{"compound": "monoclinic Mg6Se4TeS", "space_group": "Cm, No. 8", "method": "SCAN", "hole conductivity effective mass (directional harmonic mean) [m_e]": 0.594}
{"compound": "orthorhombic Ca2Pb4Te2Se3S", "space_group": "Pmmm, No. 47", "method": "DFT-PBEsol", "remark": "doubtful", "hole conductivity effective mass (directional harmonic mean) [m_e]": 0.147}